Calculated properties

| Compound | Space group | Case | Method | Nearest-neighbour V–O distance, charge state +3 [angstrom] | Magnitude of the V displacement from its lattice site for defect charge +3 [angstrom] | Nearest-neighbour V–O distance, charge state +2 [angstrom] | Magnitude of the V displacement from its lattice site for defect charge +2 [angstrom] | Nearest-neighbour V–O distance, charge state +1 [angstrom] | Magnitude of the V displacement from its lattice site for defect charge +1 [angstrom] |
|---|---|---|---|---|---|---|---|---|---|
| ZnInGaO4 | R3m | vanadium (V, which isn't a vacancy) on Zn's site | r²SCAN | 1.74 | 0.01 | 1.80 | 0.11 | 1.92 | 0.14 |